DFT-PBEsol run on TaNbCo in Fmmm, (110) surface, 4.3 Å film finished: E_vac − E_F = 4.2 eV
hybrid DFT (HSE06) run on LaAuSn in F-43m, (110) slab, 7.3 Å thin film finished: E_vac − E_F = 3.8 eV